ωB97M-V//ωB97X-D3(BJ) gives the gas-phase dissociative electron attachment e⁻ + HfEt(NMe2) → HfEt⁻ + NMe2 (remark: not checked against measurements; the spin-orbit correction may lower a closed shell slightly too much) a thermochemical threshold energy at 0 K of 3.97 eV.

RPBE ΔSCF on r2SCAN+rVV10 geometries predicts that a surface N atom (bonded to 5 Ta, and to Si of the adsorbate; 0.4 Å below the adsorbate-free surface's top heavy atom) beside reacted SiH4 (split into SiH2 (on N and Ta) and 2 × H (on Ta)) on distorted, bare (100) slab of cubic TaN (coverage 0.65 per nm²) (remark: its lab check passed, but had no case like this; the thin slab distorts; the surface is metastable, as it has a lower form; the slab is probably too thin, so it may be 0.4 eV off; other products may be lower) has a core-level N 1s binding energy (from the Fermi level, calibrated to one measured line) of 397.98 eV and a core-level N 1s binding-energy shift (relative to the substrate's own line) of -0.47 eV.

ωB97M-V/SMD//B3LYP-D4 gives the attack of H2SO4(aq) that breaks the Si–N bond of Si(NH2)3-NHSiH3 (a cluster representing silicon nitride) (3 further explicit waters, etchant at 1 mol/L, its parts already together, associative path) (remark: this method missed its lab check) an electronic energy of the third intermediate relative to the separated reactants (adduct) of -192.4 kJ/mol, an electronic energy of the fourth transition state relative to the separated reactants (Si-O forms) of -160.5 kJ/mol, an electronic energy of the fourth intermediate relative to the separated reactants (adduct) of -219.9 kJ/mol, an electronic energy of the fifth transition state relative to the separated reactants (H transfer) of -166.4 kJ/mol, an electronic energy of the fifth intermediate relative to the separated reactants (adduct) of -168.5 kJ/mol and an electronic energy of the sixth transition state relative to the separated reactants (H transfer) of -160.4 kJ/mol.

r2SCAN+rVV10 gives anatase TiO2(101) after O-to-Br exchange of 5.2 O atoms/nm² (2 Br per O removed), starting from the clean surface (1.16 nm² cell) (remark: a rebuilt layer, which a real surface needn't reach) a number of broken back bonds in the cell of 18.

transition-state theory on HSE06-D3(BJ)//r2SCAN+rVV10 predicts that the reaction RuEt(CO)2* + H2 → RuH(CO)2* + C2H6 (with further changes of bonds) on Si(100)-(2×1), with one H on each dimer atom, carrying the product of Si-H* + RuCpEt(CO)2 → Si-RuEt(CO)2* + CpH (1.18 nm² cell, gas at 10 Pa) (remark: not checked against measurements; a lower path may exist) has a log10 of the reaction probability per collision (250 °C) of -2.7.

LAK on r2SCAN geometries predicts that an H atom (neighbours In at 1.81 Å (which has 5 O), In at 2.04 Å (5 O); nearest O at 2.44 and 2.50 Å) at interstitial H (charge -1; as H on metal; nearest metals In at 1.8 Å, In at 2.0 Å, In at 3.3 Å, Zn at 3.4 Å and Ga at 3.4 Å) in reduced-density amorphous InGaZnO4 (ρ = 5.53 g cm⁻³) (remark: such values missed their lab check, which had only other elements; a learned potential made the glass; usually not the lowest form at this charge) has a quadrupole coupling C_Q of ²H of 0.051 MHz and a field-gradient asymmetry η of 0.46.

DD-RSH-CAM predicts that O at an interstitial site (O_{i}) in c-BN (remark: a lower state may be missing; this method missed its lab check on levels) has a zero phonon line (electron capture at charge +1) of 4.62 eV, a relaxation energy (electron capture at charge +1) of 0.66 eV, a mean phonon energy (electron capture at charge +1) of 157 meV, a lower bound on the Huang Rhys factor (electron capture at charge +1) of 4.2, a classical barrier to nonradiative capture (electron capture at charge +1) of 5.94 eV and an emission peak if radiative (electron capture at charge +1) of 3.96 eV.

HSE06 predicts that an O vacancy (VO) in monoclinic HfO2 (#14) (charge -2, spin 1, on the O site with 4 Hf at a mean 2.20 Å, about C1 symmetry, nucleus: Hf with 6 O at 2.10 to 2.26 Å, with the most spin) (remark: hardly checked against measurements for such a metal; the ground state is unsure; the orbital term is left out, and may be large; the isotropic part lacks core polarization) has a principal ¹⁷⁷Hf hyperfine value (smallest in size) of 18.6 MHz, a principal ¹⁷⁷Hf hyperfine value (middle in size) of 27.0 MHz and a principal ¹⁷⁷Hf hyperfine value (largest in size) of 28.0 MHz.